First-principles data

| Formula | Symmetry | Case | Method | Remark | Result |
|---|---|---|---|---|---|
| tetragonal Cu1 Ga2 Li1 Se4 | I-42m | substitutional tellurium on the selenium site (TeSe), Te doping level: 2.78% | HSE06 | - | calculated widest gap near the Fermi level 1.519 eV; calculated gap between filled and empty levels 1.519 eV |
| hexagonal Mo1 N1 | P63/mmc | substitutional lutetium on the molybdenum site (LuMo) (site 1 of 2), Lu doping level: 25% | LAK | doubtful: the average over energy may be far from the value at the Fermi level itself, and can even change the other way | density of states within about 0.4 eV of the Fermi level 0.347 states/eV per atom |
| Co1 Ge1 Ti1 | - | thin (10-10)-oriented layer, slab thickness of about 10 Å, indexed in the ordered cell, Co atoms nearest the surface replaced with Pd | vdW-DF-C09 | - | calculated band gap 0.00 eV |
| orthorhombic Hf1 Mg1 Mn1 Se4 | Imma | neutral hafnium-on-manganese antisite (HfMn), 28-atom supercell | r2SCAN | - | density of states within about 0.4 eV of the Fermi level 0.278 states/eV per atom; spin polarisation near the Fermi level -4.01 %; net spin moment of the cell 5.032 μB; largest spin moment on one atom 4.360 μB |
| HfZr2Rh3 | Immm | (010) surface, 8.7 Å film | PBEsol | - | density of states within about 0.2 eV of the Fermi level 0.805 states/eV per atom |
| tetragonal Nb1 Se1 Ti1 | P4/nmm | 2D slab, 2 layers thick | HSE12+SOC | - | density of states within about 0.2 eV of the Fermi level 0.391 states/eV per atom |
| Sc2CuNi5Ge | Cm | - | r2SCAN | - | mean distance from Ni to its 9 nearest neighbours 2.514 Å; mean distance from Cu to its 9 nearest neighbours 2.496 Å |
| triclinic Al2 Au8 Zn1 | P-1 | - | r2SCAN | - | density of states within about 0.4 eV of the Fermi level 0.230 states/eV per atom |
| rhombohedral Al8 Mn5 | R3m | - | PBEsol | - | density of states within about 0.4 eV of the Fermi level 0.689 states/eV per atom; spin polarisation near the Fermi level -9.84 %; largest spin moment on one atom 0.862 μB |
| Li2Cu2TiS4 | I-42m | (001) surface, 22.5 Å film | HISS | - | calculated band gap 3.09 eV |
| tetragonal ordered TiTa0.5Nb0.5C2 | P4mm | substitutional hafnium on the titanium site (HfTi) (site 1 of 2), substituted fraction x = 1/8 | optB88-vdW | doubtful: it includes the strain energy of another functional's geometry | substitution energy 0.02 eV |
| Fe2PtNi | R-3m | (11-20) surface, 6.5 Å film | r2SCAN | - | work function 4.41 eV |
| hexagonal In3 Rh1 Sc3 Sn2 | P-62m | (10-10) slab, film thickness 19.0 Å | r2SCAN | - | work function 3.90 eV |
| triclinic Cl1 Hg1 I2 | P1 | substitutional tellurium on the iodine site (TeI) (site 3 of 4), substituted fraction x = 1/16 | r2SCAN+D4 | - | net spin moment of the cell 1 μB; largest spin moment on one atom 0.409 μB |
| SrPtCuAs2 | P4/nmm | neutral As interstitial, 30-atom cell | PBEsol | - | density of states within about 0.4 eV of the Fermi level 0.289 states/eV per atom |
| tetragonal Ge1 S2 | P42/nmc | substitutional selenium on the germanium site (SeGe), substituted fraction x = 1/8 | vdW-DF-cx | - | substitution energy 2.31 eV |
| monoclinic Ag1 Se1 Te1 Y1 | P2/m | - | PBEsol | - | volume 25.4 Å³ per atom |
| orthorhombic Ag3 Ba2 In3 Sr1 Y3 | Imm2 | - | PET-OMAD-S (machine-learned potential) | - | highest zone-centre vibration of the computed cell 142.1 cm⁻¹; energy of mixing from SrYAgIn and BaYAgIn in the F-43m structure 0.462 meV/atom |
| In4Se3S | Pm | sheet, 1 layer | r2SCAN+D3(BJ) | - | electron effective mass 0.21 electron masses |
| monoclinic ordered InTe0.5Se0.5 | Cm | 2D slab, 2 layers thick | HSE06+D3 | doubtful | ionization energy 5.55 eV |
| tetragonal ordered Mg0.5Hg0.5Se | I-42d | (110) slab, film thickness 6.4 Å | HSE06 | - | ionization energy 6.24 eV |
| RbSO2H | C2/m | - | DD-PBE0 | - | calculated widest gap near the Fermi level 6.702 eV; calculated gap between filled and empty levels 6.702 eV |
| In3Ga5Se6S2 | P3m1 | neutral In vacancy (site 1 of 3), 48-atom cell, from the pure elements | r2SCAN+D3(BJ) | - | formation energy 2.48 eV |
| tetragonal Bi2 Ca1 Cd1 P2 Sr4 | P4/mmm | - | r2SCAN | - | shear modulus (Hill average) 22.90 GPa; Young's modulus (Hill average) 56.79 GPa; elastic constant C11 84.77 GPa; elastic constant C12 9.97 GPa; elastic constant C13 9.90 GPa; elastic constant C33 99.19 GPa |
| orthorhombic S4 Sn1 Zr1 | Pmn21 | 2D slab, 1-layer slab | HLE17 | - | electron effective mass 0.37 electron masses |
| Y3Rh2NiIn3 | P-62m | (10-10) surface, 6.4 Å film | HSE06 | - | work function 3.22 eV |
| trigonal As1 In6 N1 P4 | P3m1 | substitutional germanium on the indium site (GeIn) (site 2 of 6), substituted fraction x = 1/18 | r2SCAN | doubtful | substitution energy 1.03 eV |
| monoclinic Bi2 Br2 Ca2 Se3 Te1 | Cm | - | r2SCAN | - | hole mass (harmonic mean over directions) 2.089 m_e; energy of mixing from CaBiSe2Br and CaBiTe2Br in the C2/m structure -0.814 meV/atom |
| tetragonal Ag1 Br4 Cl2 Cu1 Rb2 | I4/mmm | neutral hydrogen interstitial (H_{i}), supercell size: 40 atoms, reference: pure elements | PBEsol | doubtful | formation energy -0.10 eV |
| La4Co2Sn5 | C2/m | - | PBEsol | - | formation energy -0.66 eV per atom |
| monoclinic F6 Fe1 Mg1 Sn1 | C2 | (100) slab, film thickness 10.5 Å | HSE06 | - | largest spin moment on one atom 3.556 μB |
| Li4Sr3Si2N6 | C2/m | neutral Si vacancy, 45-atom cell, from the pure elements | PBEsol+D3 | doubtful: it includes the strain energy of another functional's geometry | formation energy 9.72 eV |